Formula; Space group; System; Functional; Result
cementite-type Co3C; -; (110) slab; r2SCAN meta-GGA; work function 4.70 eV
tau-Zr2Co21B6; -; -; r2SCAN meta-GGA; "largest atomic moment 2.13 μB; magnetisation 1.09 T; size of the spin polarisation at Fermi level 63 %; lead of parallel spins over the best other order 19 meV per magnetic atom"
In2TeS2; #160; (11-20) slab; r2SCAN+rVV10; surface energy 0.38 J/m2
PtCrO4; Cmmm; -; HSE06 hybrid DFT; net magnetic moment 0.00 μB/atom